DFT results

reaction Al(CH3CH(CH2)CH3)2(iPr-amd)* → Al(CH3CH(CH2)CH3)2* + iPr-amd* on Al/Co-terminated CoAl(110), iPr-amd: N,N'-diisopropylacetamidinate / optB88-vdW//rev-vdW-DF2 (remark: this method puts whole depositions too far uphill) / reaction energy (each species adsorbed separately) -0.74 eV
surface step NH3* + I* ⟶ NH2* + HI* on θ-CuAl2(001) terminated by Al / optB88-vdW//rev-vdW-DF2 (remark: not checked against measurements) / reaction energy (each species adsorbed separately) 1.01 eV
hydrogenated amorphous silicon carbonitride (SiCN:H) with 21% H (modelled as Si46N32C26H28), reaction Si-N + NH3 → Si-NH2 + H-N of one molecule with one Si-N bond, at one 1.86 Å bond picked as typical, with the attacked Si bonded to 2 N and 2 C, and the leaving N to 3 Si at angles of 117° and 128° to the bond / PBE0-D3(BJ) on r2SCAN+rVV10 geometries (remark: the same calculation in r2SCAN+rVV10 missed its lab check on reaction energies; the glass is a bond-switching model; other bonds change too; this glass's gap and easiest reactions may be those of defects; counted from a lower form of the glass) / reaction energy (from the free gas and the empty glass, negative if favourable) 0.91 eV
the reaction cyclo[CH(SiI3)CHCHCHCH]* → (Cp)* + SiI3* on Si-terminated tetragonal MoSi2(112) / rev-vdW-DF2 (remark: not checked against measurements; the surface itself rearranges) / reaction energy (each species adsorbed separately) -0.28 eV
reaction Mo(EtCp)2* → Mo(cyclo[C(CH2CH2)CHCHCHCH])(EtCp)* + H* on Mo(110) / optB88-vdW//rev-vdW-DF2 (remark: this method puts whole depositions too far uphill) / reaction energy (each species adsorbed separately) -0.25 eV
CHOH(a) → HCO(a) + H(a) on the Si-terminated (111) face of NiSi2 / r2SCAN+rVV10//rev-vdW-DF2 (remark: not checked against measurements) / reaction energy (each species adsorbed separately) -0.59 eV
the reaction AlH3F* → AlH3* + F* on W(110) / r2SCAN+rVV10//rev-vdW-DF2 (remark: this method puts whole depositions too far uphill) / reaction energy (each species adsorbed separately) 1.00 eV
CH2C(ads) → CHC(ads) + H(ads) on ε-TaN(10-11) (N termination) / optB88-vdW//rev-vdW-DF2 (remark: not checked against measurements) / reaction energy (each species adsorbed separately) -0.41 eV
dissociation of adsorbed C2H2 into 2 adsorbed CH on the Al/Ni-terminated NiAl(110) surface / rev-vdW-DF2 (remark: not checked against measurements) / reaction energy (each species adsorbed separately) 0.52 eV
bare amorphous Al2O3 substrate, reaction MoOCl4 → MoOCl3* + Cl*, simulation cell cross-section 1.11 nm² / HSE06-D3(BJ)//r2SCAN+rVV10 (remark: not checked against measurements; one patch of a glass that a learned potential made) / reaction energy (from the separated reactants to the adsorbed products, with the surface annealed) -3.29 eV
acac* → CH3C(O)CHC(CH2)O* + H* on the Ni(111) surface, acac: acetylacetonate / r2SCAN+rVV10//rev-vdW-DF2 (remark: not checked against measurements) / reaction energy (each species adsorbed separately) -0.11 eV
reaction CH3OH* + F* → CH3O* + HF* on the Ru(0001) surface / rev-vdW-DF2 (remark: not checked against measurements) / reaction energy (each species adsorbed separately) 0.10 eV
CH2CNCH2(a) → CH2CNCH(a) + H(a) on the Al-terminated (100) face of RuAl / rev-vdW-DF2 (remark: not checked against measurements) / reaction energy (each species adsorbed separately) 1.01 eV
bond scission of adsorbed SiH3SiH2SiH2 that gives SiH3SiH2* and SiH2* on Si-terminated WSi2(112) with the tetragonal crystal structure / rev-vdW-DF2 (remark: not checked against measurements) / reaction energy (each species adsorbed separately) -0.56 eV
SiO* → O* + Si* on Ir(111) / RPBE//rev-vdW-DF2 (remark: not checked against measurements) / reaction energy (each species adsorbed separately) 0.84 eV
the reaction Ir(CH2CHCH2)(CO)3* → Ir(CH2CHCH)(CO)3* + H* on Al/Ir-terminated IrAl(110) / rev-vdW-DF2 (remark: this method puts whole depositions too far uphill) / reaction energy (each species adsorbed separately) 0.08 eV